Within DFT-PBE, Ti3Al4 in C2/m is found to have a ΔE_f of -0.27 eV per atom.